1. AgAuTe (silver gold telluride) (space group C2/m), (001) surface plane, 11.1 Å thin film: r²SCAN EA 5.01 eV
2. BaNiO2 (space group No. 63), (1 0 0) face, 8.4 Å film: HSE06 EA 3.07 eV
3. HgBr2 (space group P-3m1), sheet, 1 layer: mBEEF EA 4.97 eV
4. Ga$_3$PAs$_2$ (110) surface (space group C222$_1$), 5.3 Å thin film: HISS+SOC (remark: doubtful: the cells may differ in a second way, such as a distortion that only some of them made, so their differences needn't come from the stated change) EA 3.23 eV